OFR2 predicts that LaAuSn (P63/mmc) has an E$_{f}$ of -0.91 eV/atom.
PBEsol gives CaIr2BP (I4mm) a ρλ perpendicular to the c-axis of 18.56 10⁻¹⁶ Ω m², a c-axis resistivity scaling figure of merit (ρ$_{0λ}$) of 13.04 10⁻¹⁶ Ω m², a VRH Poisson's ratio of 0.157, a polycrystalline longitudinal sound velocity of 4.764 km s⁻¹, an aggregate shear-wave velocity V$_{S}$ of 3.039 km s⁻¹ and an elastic Debye temperature θ$_{D}$ of 408.3 K.
PET-MAD-S 1.6 (machine-learned potential) gives La2Zn2AsSbO2 (P4mm) an elastic constant C$_{44}$ of 24.26 GPa, a VRH Poisson's ratio of 0.303, a polycrystalline longitudinal sound velocity of 3.990 km s⁻¹, an aggregate shear-wave velocity V$_{S}$ of 2.122 km s⁻¹ and an elastic Debye temperature θ$_{D}$ of 259.2 K.
r²SCAN gives Sr2Au2ZnSi5 (Amm2) (-0.5% uniaxial strain along [100]) (remark: without LO-TO splitting) a highest optical phonon frequency at Γ of 351 cm⁻¹.